DFT-PBE gives an orthorhombic SrCuO2(001) slab (8.0 Å film) an electron affinity (EA) of 3.39 eV.
DFT-PBE gives a GaBSb2(11-20) slab (R3m, rhombohedral) (8.0 Å film) a calculated electronic band gap of 0.36 eV.
DFT (LDA) predicts that Ba2ScTaO6 (P4/mmm, tetragonal) has an average volume per atom of 13.4 A^3/atom.
DFT-PBEsol predicts that an Al2NP(11-20) slab (R3m, rhombohedral) (6.9 Å film) has an electron affinity (EA) of 3.94 eV.
MACE-MPA-0 (machine-learned potential) gives a wurtzite-derived MgGeN2(010) slab (16.6 Å film) a surface energy of 1.81 J/m^2.
HSE06@PBE predicts that the (010) surface of Al4As3F3 (Cm) (4.0 Å film) has a calculated direct band gap of 3.279 eV.
DFT-PBE gives MgCuPI (Pmm2, orthorhombic) an enthalpy of formation of -0.29 eV/atom.
DFT-PBE predicts that Ta3NbV2AsP5 (Cm) (remark: doubtful: it includes the strain energy of another functional's geometry) has an enthalpy of formation of -0.84 eV/atom.
revPBE predicts that a slab cut parallel to the (110) plane of Li2GaPTe (about 10 Å thick (on the ordered crystal's own axes), with Cu for the outermost Li) has a vacuum work function of 4.85 eV.
optB86b-vdW gives BiSbNb2Cl16 (C2, monoclinic) (remark: doubtful: it includes the strain energy of another functional's geometry) an enthalpy of formation of -1.28 eV/atom.
DFT-r2SCAN predicts that a neutral Sc vacancy (site 4 of 4) in Sc5Ta5Ge6 (Pm) (32-atom cell) has an average outward displacement of the defect's nearest neighbors of -0.012 Å and a max. displacement of host atoms of 0.244 Å.
Stillinger-Weber (force field) predicts that CdZn3S4 (Amm2, orthorhombic) has an average volume per atom of 23.4 A^3/atom.
DFT-PBEsol gives a Ti2Mo2CN(100) slab (Imm2, orthorhombic) (6.3 Å film) a vacuum work function of 3.84 eV.
MACE-MPA-0 (machine-learned potential) gives InAl4P3As2 (Imm2, orthorhombic) an average volume per atom of 22.7 A^3/atom.
PBE+D3(BJ) gives Zn substituting for Al (site 3 of 4) in Al4TeSeS2 (P3m1) (1 in 16) a cell parameter a of 3.727 Å, a c-axis length of 15.90 Å, an average of the 4 shortest interatomic distances from the doping site of 2.424 Å and a lattice volume change on a per-atom basis of -1.651 %.
DFT-PBE predicts that Cu2In2STeSe2 (C2, monoclinic) has a density of 5.431 g/cc, an avg. NN distance r_NN of 2.444 Å, a cell parameter a of 13.21 Å, a b of 5.908 Å, a c-axis length of 5.894 Å and a lattice parameter β (conventional cell) of 116.3 deg.